Within TASK, an O vacancy with 2 neighboring O replaced by 2 N, near the a-Al2O3/a-InGaZnO4 interface (0.2 Å into the a-InGaZnO4 from interface 1) (remark: one site in one model; includes a wider rearrangement of the stack; an unsure charge correction; the same calculation in HSE06 missed its lab check) is found to have a thermodynamic charge-state transition energy (+4/0) measured from the valence band top of amorphous InGaZnO4 of 1.75 eV.
N2O adsorbed on bare InP(110) (coverage 0.68 per nm², intact) was studied in r2SCAN+rVV10 (remark: this method missed its lab check; at best metastable, as a reacted form is lower in r2SCAN+rVV10), where its adsorption energy, negative when adsorption is favourable equals -0.39 eV.
Within HSE06 ΔSCF on r2SCAN geometries, an antimony atom occupying a silicon lattice site (Sb_Si) in sinoite (Si2N2O) (charge -1, atom: N with 2 Si at 1.68 to 1.70 Å and 1 Sb at 2.07 Å, 2.1 Å from the defect) (remark: such values missed their lab check) is found to have a N 1s BE shift vs. pristine crystal of -1.39 eV.
The reaction SiH4(g) + Cl* → H* + SiH3Cl(g) (exchange with a surface group; the two bonds swap partners) at a surface Sn atom next to Ge on Cl-terminated Ge(001)-(2×1) (2.56 nm² supercell) was studied in RPBE//r2SCAN+rVV10 (remark: not checked against measurements), where its Ea (relative to the adsorbed state) equals 1.24 eV, its TS energy vs. separated reactants equals 1.58 eV, its reverse barrier from the adsorbed products equals 0.89 eV and its overall barrier height, largest energy difference between any state and a later, higher one, counting desorption equals 1.58 eV.
the reaction 2 AlH3(N(CH3)3)(g) + MoO2Cl2(g) → Mo(s) + 2 AlCl(g) + N(CH3)3(g) + HCN(g) + 2 CO(g) + 7 H2(g) was studied in rev-vdW-DF2 (remark: this method missed its lab check, putting depositions too far uphill), where its ZPE-uncorrected reaction energy (electronic energies only) equals 7.41 eV, its ΔG at 200 °C with each gas at 1 bar equals -0.16 eV, its ΔG at 300 °C with each gas at 1 bar equals -1.50 eV and its ΔG at 400 °C with each gas at 1 bar equals -2.84 eV.
Within HSE06 hybrid DFT, a gallium-site vacancy (V_Ga) in cubic GaAs (charge -2, spin 1/2, about C3v symmetry, nucleus: Ga with 4 As at 2.45 to 2.46 Å, 6.21 Å from the atom with the most spin, mean of 3 alike) (remark: sensitive to the k-mesh; the isotropic part lacks core polarization) is found to have an A_iso(⁶⁹Ga) of 4.28 MHz and a Ga-69 dipolar hyperfine constant A_dip (A∥ = A_iso + 2A_dip) of 2.80 MHz.
the surface reaction NH2NH_ads → NH2_ads + NH_ads over Ru(10-11) was studied in harmonic transition-state theory on RPBE//rev-vdW-DF2, where its log10 of the rate constant of the forward reaction in s⁻¹ at 200 °C equals 9.0, its log10 of the rate constant of the forward reaction in s⁻¹ at 300 °C equals 9.8, its log10 of the rate constant of the forward reaction in s⁻¹ at 400 °C equals 10.4 and its log10 kb (s⁻¹ per site, unit coverages) at 300 °C equals -6.5.
A Cl atom (in ClH2Si; bonded to Si, and to Ti of the surface) of reacted SiH2Cl2 (split into ClH2Si (on Ti) and Cl (on Ti)) on clean TiN(100) surface (at a coverage of 0.86/nm²) was studied in r2SCAN+rVV10 (remark: other products may be lower), where its Cl–Si bond length equals 2.25 Å, its adsorbate–surface Cl–Ti bond length equals 2.60 Å and its height relative to the topmost heavy atom of the surface before adsorption equals 2.5 Å.
Within r2SCAN meta-GGA, Te_Ir at the (111) CTB in cubic Ir (space group Fm-3m) (remark: this method missed its lab check) is found to have a Δγ per 1% of sites (dilute random solution estimate) of -6.6 mJ/m².
A zinc atom occupying a silicon lattice site (Zn_Si) in zincblende GeSi (ordered host, defect in charge state -2, excluding free-carrier scattering) was studied in HSE06 (partly with r2SCAN force constants) + T-matrix and Boltzmann transport (remark: the same calculation in r2SCAN missed its lab check on dopants that give free carriers; the real, disordered material conducts heat much less well), where its number density of defects degrading the 300 K lattice thermal conductivity by 10% equals 3.6e+18 per cm³ and its number density of defects degrading the 300 K lattice thermal conductivity by 50% equals 7.2e+19 per cm³.
Vacancy-mediated silicon self-diffusion in hexagonal TaSi2 (space group P6222) (diffusion of the material's own atoms) was studied in PBEsol on r2SCAN geometries (remark: not checked against measurements; activation energies built on it missed their lab check), where its migration barrier within the (001) plane equals 0.69 eV and its upper bound on the barrier to 3D long-range migration, Em equals 0.87 eV.
Within HSE06 hybrid DFT, a germanium atom occupying a silicon lattice site next to a nitrogen atom occupying an oxygen lattice site (Ge_Si–N_O) in α-quartz SiO2 (space group P3221) (charge 0, spin 1/2, about C1 symmetry, nucleus: N with 1 Si at 1.71 Å and 1 Ge at 1.80 Å, part of the defect and with the most spin) is found to have an isotropic hyperfine parameter A_iso of ¹⁴N of 24.9 MHz, a ¹⁴N dipolar HFCC A_dip (A∥ = A_iso + 2A_dip) of 40.8 MHz, a CQ(¹⁴N) of 5.19 MHz, an EFG asymmetry parameter η of 0.80, a spin density integrated over the atom's Voronoi cell of 0.902 electrons and a site-projected net spin of s character (PAW sphere) of 0.020 electrons.
Within ωB97M-V with measured sublimation enthalpies and rev-vdW-DF2's formation energy of the solid, the reaction Ru(chd)(CO)3(g) + 3 [Al(N(CH3)2)3]2(g) → RuAl6(s) + chd(g) + 9 HN(CH3)2(g) + 9 CH3NCH2(g) + 3 CO(g) (chd: 1,3-cyclohexadiene) (remark: this method missed its lab check) is found to have a change in enthalpy on reaction, ΔH, at 298 K of 21.27 eV.
Within harmonic transition-state theory on RPBE//rev-vdW-DF2, the reaction Sc(N(CH3)2)2* + H* → Sc(N(CH3)2)* + HN(CH3)2* on Al/Sc-terminated Al3Sc(111) (remark: the saddle is only one stage's, and another may be higher; DFT didn't follow the whole path) is found to have a base-10 logarithm of the per-site forward rate constant in s⁻¹ at 200 °C and unit coverages of 4.3, a base-10 logarithm of the per-site forward rate constant in s⁻¹ at 300 °C and unit coverages of 6.1, a base-10 logarithm of the per-site forward rate constant in s⁻¹ at 400 °C and unit coverages of 7.3 and a log10 kb (s⁻¹ per site, unit coverages) at 300 °C of 11.3.
Within HSE06 on r2SCAN+rVV10 geometries, wurtzite GaN with Mg on 16.7% of the cation sites and Zr on 16.7% of the cation sites (stress-free, one quasi-random Ga32Mg8Zr8N48 cell) (remark: this method missed its lab check) is found to have a calculated VBM–CBM gap (counting any defect levels) of 2.94 eV.
V on Ru's site at the antiphase boundary on (110) in RuAl (space group Pm-3m) (with a shift of 1/2[1-11], after sliding sideways from the ideal structure) was studied in PBEsol on r2SCAN geometries (remark: not checked against measurements; the reference site may not be converged; the guest's magnetic state differs between sites; this method finds another magnetic state), where its ΔE_seg (site adjacent to the fault plane, nearest position, negative = segregation favored) equals -0.262 eV.